According to HSE06 on r2SCAN geometries, an In atom (neighbours O at 2.10, 2.12, 2.18, 2.26 and 2.50 Å; nearest metal Ga at 2.99 Å; 1.72 Å from the defect) with the most spin in its sphere at an O vacancy (charge +1; the missing O was bonded to 3 In and 1 Ga; nearest metals In at 1.7 Å, Ga at 2.0 Å, In at 2.5 Å, In at 2.5 Å and Zn at 3.3 Å) in InGaZnO4 in a low-density amorphous state at 5.53 g/cm³ (remark: a learned potential made the glass; this form is never the stable one in HSE06) has a site-projected s spin magnetisation (PAW sphere) of 0.072 electrons, a p component of the local spin magnetization in the PAW sphere of 0.060 electrons and a d-orbital spin population in the atom's PAW sphere of 0.014 electrons.